Q: What does PBEsol give for an α-In2Se3-type monolayer of AlGaTe3 (Te-Al-Te-Ga-Te from the bottom) (relaxed from a polar start, fourfold metal below and sixfold above) (remark: not checked against measurements; rough, as the gap is nearly or fully closed; the polar form is unstable; another form is lower than the polar one)?
A: The thickness between its outer atomic planes is 6.90 Å, the height of the middle anion above the metals' mean is 0.415 Å, the out-of-plane 2D polarization (positive upward) is -7.94 pC/m and the electrostatic potential step (vacuum above minus below) is -0.897 V.